Computed values

Na4TlCl5 (Immm) was studied in r2SCAN+rVV10, where its effective mass of electrons along the crystallographic a axis equals 0.50 m0 and its effective electron mass in the b direction equals 0.97 m0.

Np3PuO8 (neptunium plutonium oxide) (Pm-3m) was studied in r2SCAN shifted to the HSE06 gap, where its static refractive index n(0) equals 2.32, its optical dielectric constant equals 5.41, its refractive index at 589 nm equals 2.56, its E_onset (direct absorption, α = 1/μm) equals 2.19 eV, its calculated absorption onset relative to the band gap equals 0.21 eV and its E_onset (direct absorption, α = 10/μm) equals 2.53 eV.

Within r2SCAN+rVV10, BaAuSb3 (barium gold antimonide) (P2_1/m) is found to have an absorption cross section per unit volume of a small sphere in water from 400 to 700 nm of 13 μm²/μm³ and an absorption cross section per unit volume of a small sphere in water from 700 to 1350 nm of 4.0 μm²/μm³.

Within DFT-r2SCAN, Pd3As2 (Ibam) is found to have a n(Pd 4d) per atom summed over filled states of 9.2, a centroid of the occupied Pd 4d PDOS (EF = 0) of -3.37 eV, a n(As 4s) per atom summed over filled states of 1.7, a centroid of the occupied As 4s PDOS (EF = 0) of -11.25 eV, a n(As 4p) per atom summed over filled states of 3.4 and a centroid of the occupied As 4p PDOS (EF = 0) of -4.05 eV.